Y3AgIn3Ge2 in P-62m
functional: r²SCAN
reflectance (λ = 450 nm): 57 %
reflectance (λ = 550 nm): 53 %
reflectance (λ = 633 nm): 52 %
reflectance (λ = 650 nm): 52 %

MgGa14Sn in Amm2
functional: r²SCAN
average QTAIM atomic volume of Mg: 7.3 Å^3
average QTAIM atomic volume of Ga: 19.7 Å^3
average QTAIM atomic volume of Sn: 25.8 Å^3

KTl3Cl4 in Cmmm
functional: r2SCAN+rVV10
computed band gap: 2.70 eV

arsenic diiodide in P-1
functional: r2SCAN+rVV10
ΔHf: -0.16 eV atom⁻¹

Fe3Ni2Pd2 in Cmmm
functional: r²SCAN
average QTAIM atomic volume of Fe: 11.1 Å^3
average QTAIM atomic volume of Ni: 11.7 Å^3
average QTAIM atomic volume of Pd: 16.4 Å^3

NbVTe4 in P2/m
functional: r2SCAN+rVV10
second-order elastic constant C46: -0.5 GPa

ZrCoCuSi2 in I-4m2
functional: r²SCAN
density of electronic states at εF: 0.29 per eV per atom

La8P3Se4S in R-3m
functional: r2SCAN+rVV10
ΔHf: -2.19 eV atom⁻¹